Simulation summary

DFT-r2SCAN gives a La<sub>2</sub>Pt<sub>6</sub>Al(10-10) slab (#164) (remark: on (10−10), S next to La and Pt, H to Pt) a H<sub>2</sub>S dissociated-state energy with the fragments next to each other (r2SCAN meta-GGA) of -2.68 eV.

r2SCANh predicts that Hg7Zn8SnS16 (P1) has a computed band gap of 1.17 eV.

DFT-HSE06 gives NaLuO<sub>2</sub> (#166) a computed smallest direct gap of 5.59 eV and a computed E<sub>gap</sub> with SO coupling of 5.55 eV.

HSE06, as a correction to r2SCAN+rVV10 predicts that a Rb<sub>2</sub>NiO<sub>2</sub>(001) slab (#139) (remark: about 1.0 eV more on a face of like energy) has an ionization energy (HSE06) of 4.30 eV and an electron affinity χ of the lowest-energy surface calculated with HSE06 of 0.24 eV.

DFT-r2SCAN predicts that a neutral Ta-site vacancy in Ta<sub>6</sub>MnAl<sub>6</sub> (#166) (tantalum chemical potential at its upper limit) has a defect formation enthalpy ΔH<sub>f</sub> of 2.68 eV.

DFT-r2SCAN predicts that Y7Zr8OsN16 (P-1) has a ΔE<sub>f</sub> of -1.77 eV atom⁻¹.

DFT-r2SCAN gives D03 Fe<sub>3</sub>Co (#225) an elongation of the Wulff shape of 1, an equilibrium morphology flatness of 1, an area-averaged γ of the equilibrium crystal shape (ECS) of 2.69 J m-2, a 5 nm particle formation energy of 0.122 eV atom⁻¹ and a degree of sphericity of the equilibrium crystal habit of 0.98.

r2SCAN+U gives Mn2GaTaO6 (R3) a volumetric mass density of 6.92 g/cm³ and a formation energy ΔE<sub>cp</sub> relative to the most competing phases of 43 meV/atom.

DFT-r2SCAN gives CaNb<sub>2</sub>O<sub>6</sub> (#12) a volumetric mass density of 4.31 g/cm³, a formation energy ΔE<sub>cp</sub> relative to the most competing phases of 16 meV/atom and a cohesive energy of 6.67 eV atom⁻¹. As measured, CaNb2O6 (Pbcn) has a density of 4.72 g/cm³.

DFT-r2SCAN gives a LiMn<sub>3</sub>O<sub>6</sub>(201) slab (#8) (remark: may be polar) a surface energy of 0.90 J m-2.

DFT-r2SCAN predicts that α-Ta5Si3 (I4/mcm) has a volumetric mass density of 13.00 g/cm³, a formation energy ΔE<sub>cp</sub> relative to the most competing phases of -61 meV/atom, a cohesive energy of 7.39 eV atom⁻¹ and a total density of states (TDOS) at E<sub>F</sub> of 0.33 per eV per atom. As measured, it has a density of 13.03 g/cm³ (α, B3Cr5 type).

DFT-r2SCAN predicts that Pr<sub>2</sub>Sn<sub>2</sub>O<sub>7</sub> (#227) (remark: no self-trapped carrier was found) has a self-trapping energy of the electron polaron of 0.00 eV.

DFT-r2SCAN gives the (10-12) surface of Ti2Ni3Be (P63/mmc) a WF of 3.80 eV.

DFT-r2SCAN predicts that a ScNbRu<sub>2</sub>(331) slab (#225) has a surface energy of 2.62 J m-2.

DFT-r2SCAN gives Zr<sub>3</sub>PdC (#63) a shear modulus μ of 69 GPa and a Young modulus of 179 GPa.

DFT-r2SCAN predicts that Y2Be2GeO7 (P-421m) has a ΔE<sub>f</sub> of -3.12 eV atom⁻¹.